{"compound": "amorphous In-Ga-Zn oxide (In:Ga:Zn = 5:1:3)", "system": "11 O atoms (those within 4 Å of the defect) at interstitial H (charge -1; as H on metal; nearest metals In at 1.8 Å, In at 1.9 Å, Zn at 2.8 Å, Ga at 2.9 Å and Zn at 3.2 Å)", "method": "r2SCAN", "remark": "not checked against measurements; a learned potential made the glass; usually not the lowest form at this charge; without the cell's charged background, about 0.2 eV higher per unit of positive charge", "site-averaged initial-state O 1s CLBE shift relative to the same sites without the defect [eV]": 0.05}
{"compound": "monoclinic ZrO2", "space_group": "P21/c", "system": "Cl on O's site next to N on O's site, charge +3, spin 1/2, on the O site with 3 Zr at a mean 2.09 Å and the O site with 3 Zr at a mean 2.09 Å, about C1 symmetry", "method": "PBEsol on HSE06 geometries", "total net spin on chlorine atoms [electrons]": 0.01, "total net spin on nitrogen atoms [electrons]": 0.69, "total net spin on oxygen atoms [electrons]": 0.28, "total net spin on zirconium atoms [electrons]": 0.03}